compound, symmetry, case, theory, remark, result
BaSnBi2, -, "thin (001)-oriented layer, about 9 Å thick, orientation given in the ordered crystal's axes, with antimony in place of the outermost bismuth", HSE06, -, density of states within about 0.2 eV of the Fermi energy 0.543 states/eV per atom
gamma-Ti3O5, C2/c, "S substituting for O (site 1 of 3), 1 in 20", OFR2, doubtful: it includes the strain energy of another functional's geometry, energy of substitution 4.1 eV
Ag3Sn4, C2/m, "(001) surface, 16.6 Å film", HLE17, -, E_vac − EF 4.7 eV
Mg5Ni, "P-62m, #189", "cobalt incorporated on the nickel sublattice (Co_Ni), site fraction 1/6", HSE12, doubtful, net spin magnetic moment per cell 2.034 μB
Ir5Sn7, I4mm, "In substituting for Sn (site 1 of 3), 1 in 21", LDA, doubtful: it includes the strain energy of another functional's geometry, energy of substitution 0.5 eV
CsI2Br(001), "Pnma, #62", 14.5 Å slab, HSEsol, -, VBM depth below vacuum 6.7 eV
filled skutterudite BaPt4Ge12, -, "aluminum incorporated on the platinum sublattice (Al_Pt), site fraction 1/8", PBEsol, -, density of states within about 0.4 eV of the Fermi energy 0.453 states/eV per atom
Y4N3, "I4/mmm, #139", -, PET-OMAD-S (machine-learned potential), -, E_f -1.6 eV/atom
CoPd2PtNi8B4, Cm, -, HSE06, doubtful: it includes the strain energy of another functional's geometry, energy relative to the composition-weighted average of PdPtNi4B2 and CoPdNi4B2 in their Amm2 forms -21.36 meV atom⁻¹
Cr, "Pm-3n, #223", "substitutional scandium (Sc_Cr) (12-fold site), site fraction 1/32", mBEEF, -, density of states within about 0.4 eV of the Fermi energy 0.823 states/eV per atom
Y3Sc4InN8, "R3m, #160", "neutral scandium vacancy (V_Sc) (site 3 of 4), 48-atom supercell", SCAN+rVV10, "doubtful: the moment doesn't fit the electron count, so bands are partly filled on this k-mesh", net spin magnetic moment per cell 1.895 μB; maximum atom-resolved spin moment 0.323 μB
CuAsO2, C2, -, rSCAN, doubtful: it includes the strain energy of another functional's geometry, E_f -1.0 eV/atom
Na2ZnPH, P21/m, "(100) surface, 6.0 Å film", LDA, -, CBM depth below vacuum 0.8 eV
La5YSb6(010), "C2/m, #12", 13.6 Å slab, r2SCAN, -, E_surf 1.0 J m-2
21R-SiC, -, "cadmium incorporated on the silicon sublattice (Cd_Si) (site 3 of 7), x_Cd = 14.3%", r2SCAN, -, unit-cell edge length a 3.086 Å; length of lattice vector c 56.16 Å; average distance from the dopant site to its 4 nearest neighbors 2.280 Å; relative variation of the volume per atom 6.752 %
Rb2WClI2Br3, "Fmm2, #42", -, mBEEF, doubtful: the cell and its end members may not have kept one structure, energy relative to the composition-weighted average of Rb2WClBr5 and Rb2WClI5 in their I4mm forms 2.979 meV atom⁻¹